First-principles data

At the GGA-PBEsol level, a neutral H interstitial in wurtzite silicon carbide (48-atom cell) shows a max. displacement of host atoms of 0.029 Å.
At the GGA-PBE level, triclinic Br5Cs4HfI7Zr in P1 (remark: doubtful) shows an electron band mass of 1.17 m₀.
At the PET-MAD-S 1.6 (machine-learned potential) level, cubic Ga3Te4 in Fd-3m shows a bulk modulus K of 46 GPa.
At the PET-MAD-S 1.6 (machine-learned potential) level, a neutral H interstitial in tetragonal mercury selenide in I-4m2 (under -0.75% of biaxial strain in the (001) plane, 32-atom cell, Se-rich) shows a defect formation energy of 0.58 eV.
According to GGA-PBEsol, a neutral vacant Hf site in rhombohedral tetratantalum hafnium pentacarbide in R-3m (40-atom cell) has an average nearest-neighbor outward relaxation at the defect site of 0.049 Å and a max. displacement of host atoms of 0.082 Å.
According to WC, a rock-salt vanadium carbide(001) slab (4.1 Å film) has a D(E) averaged from about 0.2 eV below to about 0.2 eV above E_F of 0.495 states/eV per atom.
At the LDA level, a (001)-oriented slab of CuNi3Pt2 (about 12 Å thick ({101} on the underlying tetragonal axes)) (remark: doubtful) shows a D(E) averaged from about 0.2 eV below to about 0.2 eV above E_F of 1.748 states/eV per atom.
According to GGA-PBEsol, Sb at the Sn position (next to 4 Sn) in rhombohedral SiSn in R3m (1 in 16) has a D(E) averaged from about 0.4 eV below to about 0.4 eV above E_F of 0.171 states/eV per atom.